Computed values

5-layer stack of MoS2 in AbA CaC BcB CbC BaB stacking, stacking sequence read from the bottom up, capital letters denote anions / rev-vdW-DF2 (remark: not checked against measurements) / distance between neighboring atomic planes at the interface of layers 1 and 2 from the bottom: 3.018 Å / distance between neighboring atomic planes at the interface of layers 2 and 3 from the bottom: 3.018 Å / distance between neighboring atomic planes at the interface of layers 3 and 4 from the bottom: 3.042 Å / distance between neighboring atomic planes at the interface of layers 4 and 5 from the bottom: 3.019 Å
a 5-layer stack of BN in Ab Ca Bc Ca Ac stacking, sites lettered from the bottom, anions in capitals / rev-vdW-DF2 (remark: not checked against measurements) / distance between neighboring atomic planes at the interface of layers 1 and 2 from the bottom: 3.272 Å / distance between neighboring atomic planes at the interface of layers 2 and 3 from the bottom: 3.258 Å / distance between neighboring atomic planes at the interface of layers 3 and 4 from the bottom: 3.259 Å / distance between neighboring atomic planes at the interface of layers 4 and 5 from the bottom: 3.289 Å
5-layer WSe₂ with AbA BcB AbA BcB AbA stacking, stacking sequence read from the bottom up, capital letters denote anions / r2SCAN+rVV10 / distance between neighboring atomic planes at the interface of layers 1 and 2 from the bottom: 3.275 Å / distance between neighboring atomic planes at the interface of layers 2 and 3 from the bottom: 3.269 Å / distance between neighboring atomic planes at the interface of layers 3 and 4 from the bottom: 3.269 Å / distance between neighboring atomic planes at the interface of layers 4 and 5 from the bottom: 3.275 Å
5-layer stack of WS2 in AbA BcB CaC AbA CaC stacking, stacking sequence read from the bottom up, capital letters denote anions / r2SCAN+rVV10 / distance between neighboring atomic planes at the interface of layers 1 and 2 from the bottom: 3.130 Å / distance between neighboring atomic planes at the interface of layers 2 and 3 from the bottom: 3.119 Å / distance between neighboring atomic planes at the interface of layers 3 and 4 from the bottom: 3.119 Å / distance between neighboring atomic planes at the interface of layers 4 and 5 from the bottom: 3.130 Å